Simulation summary

A (110)-oriented surface of half-Heusler LiCdAs (6.7 Å film) was studied in DFT (PBE), where its average distance from each atom to its closest neighbor equals 2.689 angstrom, its film thickness t from the outermost nuclear positions equals 4.846 angstrom and its smallest interatomic separation equals 2.673 angstrom.

The (11-20) surface of GeSiCSn [P3m1] (5.6 Å film) was studied in DFT (PBEsol), where its average distance from each atom to its closest neighbor equals 2.045 angstrom, its film thickness t from the outermost nuclear positions equals 4.669 angstrom and its smallest interatomic separation equals 1.771 angstrom.

Within DFT (PBEsol), a (101)-oriented surface of BaCr$_{2}$As$_{2}$ [I4/mmm, tetragonal] (11.4 Å film) (remark: not the ground state) is found to have an average distance from each atom to its closest neighbor of 2.565 angstrom, a film thickness t from the outermost nuclear positions of 10.16 angstrom and a smallest interatomic separation of 2.372 angstrom.

A (10-11)-oriented surface of trigonal GST124 (11.2 Å film) was studied in DFT (PBE), where its average distance from each atom to its closest neighbor equals 2.882 angstrom, its film thickness t from the outermost nuclear positions equals 11.53 angstrom and its smallest interatomic separation equals 2.726 angstrom.

Within DFT (PBE), the (10-10) surface of wurtzite ZnO [P63mc] (8.5 Å film) is found to have an average distance from each atom to its closest neighbor of 1.925 angstrom, a film thickness t from the outermost nuclear positions of 6.655 angstrom and a smallest interatomic separation of 1.867 angstrom.

A (10-10)-oriented surface of Cd$_{3}$Zn$_{3}$TeS$_{2}$Se$_{3}$ [P31m, trigonal] (12.6 Å film) was studied in DFT (PBE), where its average distance from each atom to its closest neighbor equals 2.449 angstrom, its film thickness t from the outermost nuclear positions equals 10.92 angstrom and its smallest interatomic separation equals 2.273 angstrom.

Within DFT (PBE), the (101) surface of ZnIn2 [I4/mcm] (6.6 Å film) is found to have an average distance from each atom to its closest neighbor of 2.873 angstrom, a film thickness t from the outermost nuclear positions of 5.297 angstrom and a smallest interatomic separation of 2.701 angstrom.

The (110) surface of L10 NiZn [P4/mmm] (3.8 Å film) was studied in DFT (PBE), where its average distance from each atom to its closest neighbor equals 2.450 angstrom, its film thickness t from the outermost nuclear positions equals 2.270 angstrom and its smallest interatomic separation equals 2.414 angstrom.

Within r2SCAN meta-GGA, a (100)-oriented surface of Na$_{3}$BiO$_{4}$ [I-42m, tetragonal] (5.2 Å film) is found to have an average distance from each atom to its closest neighbor of 2.067 angstrom, a film thickness t from the outermost nuclear positions of 4.239 angstrom and a smallest interatomic separation of 1.974 angstrom.

A 2D form of SnBeS$_{2}$ [Cm, monoclinic] (4 layers) was studied in PBE+D3(BJ), where its average distance from each atom to its closest neighbor equals 2.205 angstrom, its thickness excluding van der Waals radii equals 16.02 angstrom and its avg. interlayer spacing equals 4.403 angstrom.

Within r2SCAN meta-GGA, a (001)-oriented surface of bismuth(III) phosphate [Cmcm, orthorhombic] (3.6 Å film) is found to have an average distance from each atom to its closest neighbor of 1.648 angstrom, a film thickness t from the outermost nuclear positions of 2.436 angstrom and a smallest interatomic separation of 1.528 angstrom.

A (001)-cut slab of W$_{2}$Mo$_{5}$ (about 10 Å thick ({411} on the underlying cubic axes), with Nb for the outermost Mo) was studied in DFT (PBE), where its average distance from each atom to its closest neighbor equals 2.664 angstrom, its thickness excluding van der Waals radii equals 9.517 angstrom and its nearest-neighbour distance from a substitution site to the rest of the slab equals 2.651 angstrom.

Within rev-vdW-DF2, an ultrathin sheet of GeBiSbTe4 [R3m] (2 layers) is found to have an average distance from each atom to its closest neighbor of 3.005 angstrom, a thickness excluding van der Waals radii of 25.15 angstrom and an avg. interlayer spacing of 13.98 angstrom.

Within DFT (PBEsol), the (010) surface of Cd3SSeTe [Cm] (8.7 Å film) is found to have an average distance from each atom to its closest neighbor of 2.554 angstrom, a film thickness t from the outermost nuclear positions of 7.352 angstrom and a smallest interatomic separation of 2.464 angstrom.

A (110)-oriented surface of TaMoCo$_{2}$ [Pmmm, orthorhombic] (6.5 Å film) was studied in DFT (PBEsol), where its average distance from each atom to its closest neighbor equals 2.525 angstrom, its film thickness t from the outermost nuclear positions equals 4.389 angstrom and its smallest interatomic separation equals 2.507 angstrom.

A (11-20)-oriented surface of BaPbS$_{2}$ [R-3m, rhombohedral] (8.7 Å film) was studied in DFT (PBEsol), where its average distance from each atom to its closest neighbor equals 2.786 angstrom, its film thickness t from the outermost nuclear positions equals 6.858 angstrom and its smallest interatomic separation equals 2.706 angstrom.